Computed values

Calculations on Y3ScAl4 (P4/mmm) with hybrid DFT (HSE06) yield a calculated bandgap of 0.0 eV.

Calculations on Rb2K4SbBi (Amm2) with r2SCANh yield a calculated bandgap of 0.7 eV.

Calculations on Tl2HgSnS4 (C2) with DFT (PBEsol) yield a calculated bandgap of 1.2 eV.

With HISS, we obtain for the (100) surface of NaAlSe2 (I4/mcm) (11.3 Å film) a calculated bandgap of 3.8 eV.

With hybrid DFT (HSE06), we obtain for the Zr3Ti2Zn(110) surface (P4/mmm) (film thickness 8.6 Å) a calculated bandgap of 0.0 eV.

With HISS, we obtain for the YCo2In(001) surface (Pmma) (film thickness 21.2 Å) a calculated bandgap of 0.0 eV.

With hybrid DFT (HSE06), we obtain for the Rb2K2BeAs2(11-20) surface (R-3m) (film thickness 8.5 Å) a calculated bandgap of 0.7 eV.

Calculations on the FeBi2SnO6(010) surface (P2_1/c) (film thickness 9.0 Å) with hybrid DFT (HSE06) yield a calculated bandgap of 2.8 eV.

Calculations on Au3Ag2Sn2 (C2/m) with hybrid DFT (HSE06) yield a calculated bandgap of 0.0 eV.

With DFT (PBEsol), we obtain for the Sc3Ir2Cu(110) surface (P4/mmm) (film thickness 6.7 Å) a calculated bandgap of 0.0 eV.

Calculations on Y4Bi3PS4 (I-42m) with DFT (PBEsol) yield a calculated bandgap of 0.0 eV.

Calculations on Li2IrI2Br4 (C2/m) with HSE06+D3(BJ) (remark: doubtful: a missing or small moment may come from starting with too little spin, or none) yield a calculated bandgap of 0.0 eV.

Calculations on HfNiSi3 (Cmmm) with r2SCAN+rVV10+SOC yield a calculated bandgap of 0.0 eV.

With TM, we obtain for Al3N2P (Cmc2_1) a calculated bandgap of 2.6 eV.

With DFT (r2SCAN), we obtain for Zr3S2Te4 (R3) a calculated bandgap of 0.0 eV.

Calculations on Nb2V3Ru3 (Cmmm) with DFT (r2SCAN) yield a calculated bandgap of 0.0 eV.

Calculations on YCuO3 (Pnma) with DFT (r2SCAN) yield a calculated bandgap of 0.5 eV.

With DFT (PBEsol), we obtain for Nb12Ga6B5C (P-31m) a calculated bandgap of 0.0 eV.

Calculations on LaAuSi (Cmcm) with rVV10 yield a calculated bandgap of 0.0 eV.

With vdW-DF3-opt1, we obtain for the HfIrIn(10-10) surface (P-62m) (film thickness 22.1 Å) a calculated bandgap of 0.0 eV.

Calculations on the ScTaCo2Bi2(100) surface (Pmn2_1) (film thickness 6.4 Å) with HISS+SOC yield a calculated bandgap of 0.5 eV.

Calculations on the MnFeAl2(110) surface (Fm-3m) (film thickness 6.1 Å) with hybrid DFT (HSE06) yield a calculated bandgap of 0.0 eV.

With r2SCAN+rVV10, we obtain for the BeZnTe2(11-20) surface (P3m1) (film thickness 8.2 Å) a calculated bandgap of 2.5 eV.

Calculations on the SnGe2Se2Te(110) surface (Cmc2_1) (film thickness 17.1 Å) with DFT-LDA yield a calculated bandgap of 0.8 eV.